According to r2SCAN+rVV10, Cl-site Te (site 2 of 2) in Fr$_{2}$AsCl$_{5}$ (I4mm, #107) (1 in 20) has a net spin magnetic moment per cell of 1 μ_B and a maximum local spin moment of 0.489 μ_B. At the BEEF-vdW level, S substituting for O in RaSrNiWO6 (F-43m) (1 in 24) (remark: not the ground state) shows a net spin magnetic moment per cell of 8 μ_B and a maximum local spin moment of 1.607 μ_B. At the GGA-PBEsol level, Sb substituting for Te (site 5 of 6) in MgCd2Te3 (P3m1) (1 in 18) (remark: doubtful) shows a net spin magnetic moment per cell of 0.405 μ_B and a maximum local spin moment of 0.076 μ_B. According to r2SCAN meta-GGA, a neutral Cl vacancy in LuWO4Cl (P-1) (42-atom cell) has a net spin magnetic moment per cell of 1 μ_B and a maximum local spin moment of 0.221 μ_B. At the r2SCAN meta-GGA level, a neutral Cl vacancy (site 2 of 2) in RbYIn$_{2}$Cl$_{6}$ (R3, #146) (30-atom cell) shows a net spin magnetic moment per cell of 1 μ_B and a maximum local spin moment of 0.212 μ_B. At the GGA-PBEsol level, Mg-site Co (6-fold site) in Mg$_{2}$SiO$_{4}$ (Cmc2$_{1}$, #36) (8.33% Co) shows a net spin magnetic moment per cell of 3 μ_B and a maximum local spin moment of 2.448 μ_B. According to r2SCAN meta-GGA, a neutral N vacancy (next to 3 Sc and 3 Y) in YScN$_{2}$ (P-3m1, #164) (48-atom cell) (remark: doubtful) has a net spin magnetic moment per cell of 0.000 μ_B and a maximum local spin moment of 0.000 μ_B. According to mBEEF, In-site Pb (site 1 of 2) in In$_{2}$Al$_{5}$As$_{7}$ (R3m, #160) (1 in 6) (remark: doubtful) has a net spin magnetic moment per cell of 0.250 μ_B and a maximum local spin moment of 0.038 μ_B. According to BEEF-vdW, Cu-site Cd (site 1 of 2) in Cu$_{2}$NiSnO$_{4}$ (P2/m, #10) (1 in 8) (remark: doubtful: the moment doesn't fit the electron count, so bands are partly filled on this k-mesh) has a net spin magnetic moment per cell of 7.722 μ_B and a maximum local spin moment of 1.516 μ_B. At the GGA-PBEsol level, Si-site Fe in Cu$_{2}$CdSiS$_{4}$ (Pmn2$_{1}$, #31) (1 in 4) shows a net spin magnetic moment per cell of 4 μ_B and a maximum local spin moment of 3.009 μ_B. According to sX-LDA, a neutral Ar interstitial in AcMnOTe2 (C2/m) (30-atom cell) (remark: not the ground state) has a net spin magnetic moment per cell of 27.54 μ_B and a maximum local spin moment of 4.653 μ_B. According to PBEsol+SOC, Fe substituting for Mg in MgAl2O4 (Cmcm) (1 in 6) has a net spin magnetic moment per cell of 3.999 μ_B, a maximum local spin moment of 3.527 μ_B and a maximum absolute site-resolved orbital moment m$_{orb}$ of 0.070 μ_B.